| Compound | Symmetry | System | Theory | Exfoliation energy in HSE06+MBD-FI [meV/Å²] |
|---|---|---|---|---|
| trigonal iridium ditelluride | P-3m1 | scheme: MBD-FI, parts: layers | HSE06+MBD-FI | 50.6 |
| orthorhombic AsInSe | Pnma | scheme: MBD-FI, parts: layers | HSE06+MBD-FI | 17.0 |
| Mg7Sb10O18Br8 | P-1 | scheme: MBD-FI, parts: layers | HSE06+MBD-FI (on r²SCAN+U+rVV10's structures) | 12.5 |
| orthorhombic MnMoO6Te | P2_12_12 | scheme: MBD-FI, parts: layers | HSE06+MBD-FI (on r²SCAN+U+rVV10's structures) | 25.5 |
| tetragonal CrO5P | P4/n | scheme: MBD-FI, parts: layers | HSE06+MBD-FI (on r²SCAN+rVV10's structures) | 18.4 |
| trigonal Al2CS | P-3m1 | scheme: MBD-FI, parts: layers | HSE06+MBD-FI (on r²SCAN+rVV10's structures) | 12.3 |
| monoclinic niobium ditelluride | - | scheme: MBD-FI, parts: layers | HSE06+MBD-FI (on r²SCAN+D4's structures) | 30.12 |
| rhombohedral BSeTa | R-3m | scheme: MBD-FI, parts: layers | HSE06+MBD-FI (on r²SCAN+D4's structures) | 22.6 |